First-principles data

1. the gas-phase silylation MoOCl3 + Si2Cl6 → MoO(SiCl3)Cl2 + SiCl4: transition-state theory with Eckart tunneling on ωB97M-V//ωB97X-D3(BJ) (remark: not checked against measurements) decadic logarithm of the fraction of reactive collisions in the infinite-pressure limit at 100 °C -31.0, decadic logarithm of the fraction of reactive collisions in the infinite-pressure limit at 200 °C -25.9, decadic logarithm of the fraction of reactive collisions in the infinite-pressure limit at 300 °C -22.6, decadic logarithm of the fraction of reactive collisions in the infinite-pressure limit at 400 °C -20.2
2. GeH4 + (CH3)3CNH2 → GeH3NHC(CH3)3 + H2 (gas-phase protonolysis): transition-state theory with Eckart tunneling on ωB97M-V//ωB97X-D3(BJ) (remark: this method missed its lab check on rates) decadic logarithm of the fraction of reactive collisions in the infinite-pressure limit at 100 °C -31.1, decadic logarithm of the fraction of reactive collisions in the infinite-pressure limit at 200 °C -25.5, decadic logarithm of the fraction of reactive collisions in the infinite-pressure limit at 300 °C -21.8, decadic logarithm of the fraction of reactive collisions in the infinite-pressure limit at 400 °C -19.2
3. SiH2I2 + H2O2 → SiHI2OOH + H2 (gas-phase protonolysis): transition-state theory with Eckart tunneling on ωB97M-V//ωB97X-D3(BJ) (remark: this method missed its lab check on rates) decadic logarithm of the fraction of reactive collisions in the infinite-pressure limit at 100 °C -23.4, decadic logarithm of the fraction of reactive collisions in the infinite-pressure limit at 200 °C -19.6, decadic logarithm of the fraction of reactive collisions in the infinite-pressure limit at 300 °C -17.1, decadic logarithm of the fraction of reactive collisions in the infinite-pressure limit at 400 °C -15.3
4. exchange reaction WH3Cl2(g) + AlH3(g) → WH4Cl(g) + AlH2Cl(g): transition-state theory with Eckart tunneling on ωB97M-V//ωB97X-D3(BJ) (remark: not checked against measurements; in ωB97M-V at 300 °C it's limited by collisions, so only an upper bound; one step's saddle wasn't found in DFT; part of the path wasn't followed, so the barrier may be higher; overstated, as the saddle lies below the reactants; the pair may be trapped as a complex; strong spin-orbit coupling is left out) decadic logarithm of the fraction of reactive collisions in the infinite-pressure limit at 100 °C 0.0, decadic logarithm of the fraction of reactive collisions in the infinite-pressure limit at 200 °C 0.0, decadic logarithm of the fraction of reactive collisions in the infinite-pressure limit at 300 °C 0.0, decadic logarithm of the fraction of reactive collisions in the infinite-pressure limit at 400 °C 0.0
5. Pt(CH2CHCH2)2 + CH3CH2OH → Pt(CH2CHCH2)(CH3CH2O) + CH3CHCH2 (gas-phase protonolysis): transition-state theory with Eckart tunneling on ωB97M-V//ωB97X-D3(BJ) (remark: this method missed its lab check on rates) decadic logarithm of the fraction of reactive collisions in the infinite-pressure limit at 100 °C -14.1, decadic logarithm of the fraction of reactive collisions in the infinite-pressure limit at 200 °C -12.3, decadic logarithm of the fraction of reactive collisions in the infinite-pressure limit at 300 °C -11.1, decadic logarithm of the fraction of reactive collisions in the infinite-pressure limit at 400 °C -10.3
6. gas-phase reaction MoO2(acac)2 + SiH3NHSiH3 → MoO(N(SiH3)2)(acac)2(OH), second reactant: a molecular model of an imide bridge; surface modeled: silicon nitride; acac: acetylacetonate: transition-state theory with Eckart tunneling on ωB97M-V//ωB97X-D3(BJ) (remark: not checked against measurements; part of the path wasn't followed, so the barrier may be higher) decadic logarithm of the fraction of reactive collisions in the infinite-pressure limit at 100 °C -24.0, decadic logarithm of the fraction of reactive collisions in the infinite-pressure limit at 200 °C -20.6, decadic logarithm of the fraction of reactive collisions in the infinite-pressure limit at 300 °C -18.3, decadic logarithm of the fraction of reactive collisions in the infinite-pressure limit at 400 °C -16.6
7. gas-phase reaction of Hf(N(CH3)2)4 with H2O2 to form Hf(N(CH3)2)3(OOH) and HN(CH3)2: transition-state theory with Eckart tunneling on ωB97M-V//ωB97X-D3(BJ) (remark: this method missed its lab check on rates; part of the path wasn't followed, so the barrier may be higher; overstated, as the saddle lies below the reactants) decadic logarithm of the fraction of reactive collisions in the infinite-pressure limit at 100 °C 0.0, decadic logarithm of the fraction of reactive collisions in the infinite-pressure limit at 200 °C -0.4, decadic logarithm of the fraction of reactive collisions in the infinite-pressure limit at 300 °C -1.1, decadic logarithm of the fraction of reactive collisions in the infinite-pressure limit at 400 °C -1.7
8. WOF2I2 + HI → WOFI3 + HF (gas-phase protonolysis): transition-state theory with Eckart tunneling on ωB97M-V//ωB97X-D3(BJ) (remark: this method missed its lab check on rates) decadic logarithm of the fraction of reactive collisions in the infinite-pressure limit at 100 °C -14.6, decadic logarithm of the fraction of reactive collisions in the infinite-pressure limit at 200 °C -12.4, decadic logarithm of the fraction of reactive collisions in the infinite-pressure limit at 300 °C -10.9, decadic logarithm of the fraction of reactive collisions in the infinite-pressure limit at 400 °C -9.9
9. the gas-phase silylation Rh(acac)(cod) + SiHCl3 → Rh(SiCl3)(cod) + Hacac, Hacac: acetylacetone (enol), acac: acetylacetonate, cod: 1,5-cyclooctadiene: transition-state theory with Eckart tunneling on ωB97M-V//ωB97X-D3(BJ) (remark: not checked against measurements) decadic logarithm of the fraction of reactive collisions in the infinite-pressure limit at 100 °C -14.5, decadic logarithm of the fraction of reactive collisions in the infinite-pressure limit at 200 °C -12.6, decadic logarithm of the fraction of reactive collisions in the infinite-pressure limit at 300 °C -11.3, decadic logarithm of the fraction of reactive collisions in the infinite-pressure limit at 400 °C -10.4
10. IrCl(CO)3 + H2O2 → Ir(OOH)(CO)3 + HCl (gas-phase protonolysis): transition-state theory with Eckart tunneling on ωB97M-V//ωB97X-D3(BJ) (remark: this method missed its lab check on rates) decadic logarithm of the fraction of reactive collisions in the infinite-pressure limit at 100 °C -13.7, decadic logarithm of the fraction of reactive collisions in the infinite-pressure limit at 200 °C -12.0, decadic logarithm of the fraction of reactive collisions in the infinite-pressure limit at 300 °C -10.9, decadic logarithm of the fraction of reactive collisions in the infinite-pressure limit at 400 °C -10.1
11. exchange reaction RuCl4(g) + SiH2Cl2(g) → RuHCl3(g) + SiHCl3(g): transition-state theory with Eckart tunneling on ωB97M-V//ωB97X-D3(BJ) (remark: not checked against measurements; a ground state's spin is unsure) decadic logarithm of the fraction of reactive collisions in the infinite-pressure limit at 100 °C -14.3, decadic logarithm of the fraction of reactive collisions in the infinite-pressure limit at 200 °C -12.5, decadic logarithm of the fraction of reactive collisions in the infinite-pressure limit at 300 °C -11.3, decadic logarithm of the fraction of reactive collisions in the infinite-pressure limit at 400 °C -10.5
12. MoCl3F3 + HCl → MoCl4F2 + HF (gas-phase protonolysis): transition-state theory with Eckart tunneling on ωB97M-V//ωB97X-D3(BJ) (remark: this method missed its lab check on rates) decadic logarithm of the fraction of reactive collisions in the infinite-pressure limit at 100 °C -15.5, decadic logarithm of the fraction of reactive collisions in the infinite-pressure limit at 200 °C -13.2, decadic logarithm of the fraction of reactive collisions in the infinite-pressure limit at 300 °C -11.6, decadic logarithm of the fraction of reactive collisions in the infinite-pressure limit at 400 °C -10.5
13. gas-phase protolysis YCp3 + N2H4 → Y(NH2NH)Cp2 + CpH: transition-state theory with Eckart tunneling on ωB97M-V//ωB97X-D3(BJ) (remark: this method missed its lab check on rates) decadic logarithm of the fraction of reactive collisions in the infinite-pressure limit at 100 °C -12.3, decadic logarithm of the fraction of reactive collisions in the infinite-pressure limit at 200 °C -10.8, decadic logarithm of the fraction of reactive collisions in the infinite-pressure limit at 300 °C -9.7, decadic logarithm of the fraction of reactive collisions in the infinite-pressure limit at 400 °C -8.9
14. exchange reaction Si(OCH3)4(g) + Zn(C2H5)2(g) → Si(CH2CH3)(OCH3)3(g) + Zn(C2H5)(CH3O)(g): transition-state theory with Eckart tunneling on ωB97M-V//ωB97X-D3(BJ) (remark: not checked against measurements) decadic logarithm of the fraction of reactive collisions in the infinite-pressure limit at 100 °C -18.2, decadic logarithm of the fraction of reactive collisions in the infinite-pressure limit at 200 °C -15.9, decadic logarithm of the fraction of reactive collisions in the infinite-pressure limit at 300 °C -14.4, decadic logarithm of the fraction of reactive collisions in the infinite-pressure limit at 400 °C -13.3
15. SiBr4 + GeH2 → GeH2BrSiBr3 (insertion, gas phase): transition-state theory with Eckart tunneling on ωB97M-V//ωB97X-D3(BJ) (remark: this method missed its lab check on rates; overstated, as the saddle lies below the reactants; may be far slower at low pressure) decadic logarithm of the fraction of reactive collisions in the infinite-pressure limit at 100 °C -4.9, decadic logarithm of the fraction of reactive collisions in the infinite-pressure limit at 200 °C -4.8, decadic logarithm of the fraction of reactive collisions in the infinite-pressure limit at 300 °C -4.7, decadic logarithm of the fraction of reactive collisions in the infinite-pressure limit at 400 °C -4.6
16. the gas-phase oxidative addition Ru(dmbd)(CO)2 + PH3 → RuH(dmbd)(PH2)(CO)2, dmbd: 2,3-dimethylbutadiene: transition-state theory with Eckart tunneling on ωB97M-V//ωB97X-D3(BJ) (remark: this method missed its lab check on rates; a lower saddle may exist; overstated, as the saddle lies below the reactants; may be far slower at low pressure; the pair may be trapped as a complex) decadic logarithm of the fraction of reactive collisions in the infinite-pressure limit at 100 °C -0.1, decadic logarithm of the fraction of reactive collisions in the infinite-pressure limit at 200 °C -0.5, decadic logarithm of the fraction of reactive collisions in the infinite-pressure limit at 300 °C -1.2, decadic logarithm of the fraction of reactive collisions in the infinite-pressure limit at 400 °C -1.7
17. TaF5 + CH3CH2OH → Ta(CH3CH2O)F4 + HF (gas-phase protonolysis): transition-state theory with Eckart tunneling on ωB97M-V//ωB97X-D3(BJ) (remark: this method missed its lab check on rates; overstated, as the saddle lies below the reactants) decadic logarithm of the fraction of reactive collisions in the infinite-pressure limit at 100 °C -3.4, decadic logarithm of the fraction of reactive collisions in the infinite-pressure limit at 200 °C -3.8, decadic logarithm of the fraction of reactive collisions in the infinite-pressure limit at 300 °C -4.1, decadic logarithm of the fraction of reactive collisions in the infinite-pressure limit at 400 °C -4.2
18. BBr3 + H2O2 → BBr2OOH + HBr (gas-phase protonolysis): transition-state theory with Eckart tunneling on ωB97M-V//ωB97X-D3(BJ) (remark: this method missed its lab check on rates) decadic logarithm of the fraction of reactive collisions in the infinite-pressure limit at 100 °C -9.8, decadic logarithm of the fraction of reactive collisions in the infinite-pressure limit at 200 °C -8.8, decadic logarithm of the fraction of reactive collisions in the infinite-pressure limit at 300 °C -8.1, decadic logarithm of the fraction of reactive collisions in the infinite-pressure limit at 400 °C -7.6
19. gas-phase protolysis Cu(acac)2 + (CH3)2NNH2 → Cu(CH3N(CH3)NH)(acac) + Hacac, Hacac: acetylacetone (enol), acac: acetylacetonate: transition-state theory with Eckart tunneling on ωB97M-V//ωB97X-D3(BJ) (remark: this method missed its lab check on rates) decadic logarithm of the fraction of reactive collisions in the infinite-pressure limit at 100 °C -12.0, decadic logarithm of the fraction of reactive collisions in the infinite-pressure limit at 200 °C -10.7, decadic logarithm of the fraction of reactive collisions in the infinite-pressure limit at 300 °C -9.9, decadic logarithm of the fraction of reactive collisions in the infinite-pressure limit at 400 °C -9.2
20. the gas-phase ligand exchange InCl3 + SiH2I2 → InCl2I + SiH2ClI: transition-state theory with Eckart tunneling on ωB97M-V//ωB97X-D3(BJ) (remark: not checked against measurements) decadic logarithm of the fraction of reactive collisions in the infinite-pressure limit at 100 °C -8.9, decadic logarithm of the fraction of reactive collisions in the infinite-pressure limit at 200 °C -8.2, decadic logarithm of the fraction of reactive collisions in the infinite-pressure limit at 300 °C -7.7, decadic logarithm of the fraction of reactive collisions in the infinite-pressure limit at 400 °C -7.4
21. WOF4 + CH3SH → WO(CH3S)F3 + HF (gas-phase protonolysis): transition-state theory with Eckart tunneling on ωB97M-V//ωB97X-D3(BJ) (remark: this method missed its lab check on rates) decadic logarithm of the fraction of reactive collisions in the infinite-pressure limit at 100 °C -11.0, decadic logarithm of the fraction of reactive collisions in the infinite-pressure limit at 200 °C -9.7, decadic logarithm of the fraction of reactive collisions in the infinite-pressure limit at 300 °C -8.8, decadic logarithm of the fraction of reactive collisions in the infinite-pressure limit at 400 °C -8.2
22. vapor-phase conversion of IrCl(CO)2 and N2O to IrOCl(CO)2 and N2 via oxygen transfer: transition-state theory with Eckart tunneling on ωB97M-V//ωB97X-D3(BJ) (remark: this method missed its lab check on rates; part of the path wasn't followed, so the barrier may be higher; needs a change of spin, so may be far slower; strong spin-orbit coupling is left out; a far lower saddle may exist) common logarithm of the limiting high-pressure reaction probability per collision via the singlet route at 100 °C -15.9, common logarithm of the limiting high-pressure reaction probability per collision via the singlet route at 200 °C -13.3, common logarithm of the limiting high-pressure reaction probability per collision via the singlet route at 300 °C -11.6, common logarithm of the limiting high-pressure reaction probability per collision via the singlet route at 400 °C -10.4
23. gas-phase reaction CoCp2 + Si(NH2)4 → Co(NH2)Cp + Si(NH2)3(cyclo[CHCHCHCHCH]), second reactant: a molecular model of an amino group; surface modeled: silicon nitride: transition-state theory with Eckart tunneling on ωB97M-V//ωB97X-D3(BJ) (remark: not checked against measurements; another of the model's groups binds in the highest saddle, which may lie too low; needs a change of spin, so may be far slower; a path in another spin may be far faster) log10 of the reaction efficiency per collision at 100 °C in the high-pressure limit, quartet path -22.3, log10 of the reaction efficiency per collision at 200 °C in the high-pressure limit, quartet path -18.8, log10 of the reaction efficiency per collision at 300 °C in the high-pressure limit, quartet path -16.5, log10 of the reaction efficiency per collision at 400 °C in the high-pressure limit, quartet path -15.0
24. homogeneous gas-phase silylation step Sn(CH3)4 + Si2H6 → Sn(SiH3)(CH3)3 + SiH3CH3: transition-state theory with Eckart tunneling on ωB97M-V//ωB97X-D3(BJ) (remark: not checked against measurements) decadic logarithm of the fraction of reactive collisions in the infinite-pressure limit at 100 °C -44.3, decadic logarithm of the fraction of reactive collisions in the infinite-pressure limit at 200 °C -36.1, decadic logarithm of the fraction of reactive collisions in the infinite-pressure limit at 300 °C -30.7, decadic logarithm of the fraction of reactive collisions in the infinite-pressure limit at 400 °C -26.9